Bi₆O₈S [#148] was studied in PBEsol, where its bulk modulus B equals 33 GPa.
Within r2SCAN, Ag₃Al₂B₂NaS₈ [#5] is found to have a theoretical band gap Eg of 2.6 eV.